With r²SCAN, we obtain for Nb3Fe2CoB in Fd-3m, cubic a density of 7.84 g/cm³, an energy above competing phases of 163 meV/atom, a cohesive energy of 5.81 eV/atom and a states at Fermi level of 0.60 per eV per atom.

Calculations on SrCdHf2O6 in P4_2/nmc, tetragonal with HSE06 yield a calculated least direct gap of 4.79 eV and a calculated band gap with spin-orbit coupling of 4.79 eV.

Calculations on CsNi3S4 in P6/mmm, hexagonal with r²SCAN yield a density of 3.87 g/cm³.

Calculations on CuNb2Br2F12 in P-1, triclinic with rev-vdW-DF2 yield a volume of 16.4 Å³/atom.

Calculations on Ba3LaCuAs4 in Pc, monoclinic with r²SCAN yield a calculated band gap of 0.27 eV.

Calculations on RuIrTaSe6 in P-31c, trigonal with r²SCAN+rVV10 yield a density of 8.82 g/cm³, an energy above competing phases of 232 meV/atom, a cohesive energy of 4.77 eV/atom and a states at Fermi level of 0.42 per eV per atom.

Calculations on V5Mn2Zn3 in P4/mmm with r²SCAN yield a largest atomic moment of 2.87 μB, a magnetisation of 0.00 T and a size of the spin polarisation at Fermi level of 3 %.

With r²SCAN, we obtain for the (110) surface of Heusler Ru2MnGa in Fm-3m a work function of 4.57 eV.

With r²SCAN, we obtain for Cr4Te5 in I4/m, tetragonal a volume of 25.1 Å³/atom.

With diffusion Monte Carlo on cohesion (with LDA's fixed nodes), we obtain for BOF in Pnma, orthorhombic a cohesive energy by diffusion Monte Carlo of 6.04 eV per atom.

Calculations on Na5BO4 in I222, orthorhombic with r²SCAN yield a density of 2.61 g/cm³, an energy above competing phases of 111 meV/atom and a cohesive energy of 4.09 eV/atom.

Calculations on BaMg3O4 in P4/nmm, tetragonal with r²SCAN yield a volume of 12.7 Å³/atom.

Calculations on the (10-14) surface of Bi3InIr4O14 in R-3m, rhombohedral with r²SCAN yield a surface energy of 1.46 J/m2.

With r²SCAN, we obtain for BaAlO4 in P1, triclinic (remark: the magnetic order is undecided) a magnetic moment of 0.07 μB/atom.

Calculations on La3ZrN4 in P-1, triclinic with r²SCAN yield a magnetic moment of 0.00 μB/atom.

With r²SCAN+U+rVV10, we obtain for CrVF7 in Imma, orthorhombic a volume of 13.2 Å³/atom.

With r²SCAN, we obtain for KCrVOS2 in Imma, orthorhombic a volume of 18.0 Å³/atom.

With AFQMC on cohesion (with the RPA's size correction), we obtain for BiAl(BO3)2 in C2, monoclinic a cohesive energy by AFQMC of 5.94 eV per atom and a share of the cohesive energy that comes from correlation of 32 %.

Calculations on Ti4GaB6 in Cmmm with the RPA on formation and cohesion (on r²SCAN's orbitals) yield a cohesive energy by the RPA of 5.86 eV per atom.

Calculations on the (110) surface of tetragonal W5Si3 with r²SCAN yield a work function of 4.80 eV.

Calculations on MgBeSi2N4 in I-4, tetragonal with r²SCAN+rVV10 yield a magnetic moment of 0.00 μB/atom.

With PBEsol+DMFT at 600 K, paramagnetic, we obtain for ScVN2 in I4_1/amd, tetragonal a mass enhancement by DMFT of 2.05, an electronic heat capacity coefficient γ by DMFT, per formula unit of 11.1 mJ/(mol K²), a largest instantaneous local moment along one axis by DMFT of 1.89 μB, a paramagnet's largest lasting local moment along one axis by DMFT of 0.84 μB and a paramagnet's gap by DMFT of 0.0 eV.

Calculations on TiVO4(NO3) in Pcca, orthorhombic with r²SCAN+rVV10 yield a calculated least direct gap of 2.48 eV.

With r²SCAN+rVV10, we obtain for YBiCo2Se5 in P4/nmm, tetragonal a calculated band gap of 0.00 eV.